With PBEsol+DMFT, we obtain for TaFePd14 (P4/mmm) a largest long-lived d-shell local moment in the paramagnetic state of 2.809 μB and a maximum instantaneous local moment of a d shell of 2.912 μB. With PBEsol+DMFT, we obtain for a (101)-oriented surface of tetragonal InPd4Y5 (P4/mmm) (6.9 Å thick) a largest long-lived d-shell local moment in the paramagnetic state of 0.017 μB, a maximum instantaneous local moment of a d shell of 0.787 μB and a quasiparticle mass enhancement 1/Z of 1.006. Calculations on monoclinic Al6Fe6CuMn3 (C2) with PBEsol+DMFT yield a largest long-lived d-shell local moment in the paramagnetic state of 1.333 μB, a maximum instantaneous local moment of a d shell of 2.400 μB and a quasiparticle mass enhancement 1/Z of 1.935. With PBEsol+DMFT, we obtain for a cadmium substitutional on vanadium (Cd_V) (site 1 of 3) in monoclinic pentavanadium octasulfide (C2/m) (1 in every 10 substituted) a largest long-lived d-shell local moment in the paramagnetic state of 1.979 μB and a maximum instantaneous local moment of a d shell of 2.414 μB. Calculations on a neutral missing lithium atom (VLi) (6-fold site) in monoclinic CrLi2Cl4 (C2/c) (28-site supercell) with PBEsol+DMFT (remark: not the ground state) yield a largest long-lived d-shell local moment in the paramagnetic state of 3.973 μB and a maximum instantaneous local moment of a d shell of 4.028 μB. With PBEsol+DMFT, we obtain for tetragonal NbTa2Si2 (P4/mbm) a largest long-lived d-shell local moment in the paramagnetic state of 0.106 μB, a maximum instantaneous local moment of a d shell of 1.717 μB and a quasiparticle mass enhancement 1/Z of 1.047. With PBEsol+DMFT, we obtain for tetragonal NiCo2Rh (P4mm) a largest long-lived d-shell local moment in the paramagnetic state of 1.062 μB, a maximum instantaneous local moment of a d shell of 1.708 μB and a quasiparticle mass enhancement 1/Z of 2.417. With PBEsol+DMFT, we obtain for tetragonal TaTi2ZrN (P4/mmm) a largest long-lived d-shell local moment in the paramagnetic state of 0.085 μB, a maximum instantaneous local moment of a d shell of 1.548 μB and a quasiparticle mass enhancement 1/Z of 1.093. With PBEsol+DMFT, we obtain for cubic Ni2Y2O7 (Fd-3m) a largest long-lived d-shell local moment in the paramagnetic state of 0.000 μB and a maximum instantaneous local moment of a d shell of 1.210 μB. With PBEsol+DMFT, we obtain for an antimony substitutional on cobalt (SbCo) in orthorhombic SnCoCuS4 (Imma) (1 in every 4 substituted) a largest long-lived d-shell local moment in the paramagnetic state of 0.671 μB and a maximum instantaneous local moment of a d shell of 1.436 μB. Calculations on a (11-20)-oriented surface of rhombohedral FeLa (R-3m) (5.9 Å thick) with PBEsol+DMFT yield a largest long-lived d-shell local moment in the paramagnetic state of 1.058 μB, a maximum instantaneous local moment of a d shell of 2.056 μB and a quasiparticle mass enhancement 1/Z of 1.940. With PBEsol+DMFT, we obtain for the (010) surface of V2Se3 (P21/m) (9.8 Å film) a largest long-lived d-shell local moment in the paramagnetic state of 0.889 μB, a maximum instantaneous local moment of a d shell of 2.010 μB and a quasiparticle mass enhancement 1/Z of 1.693.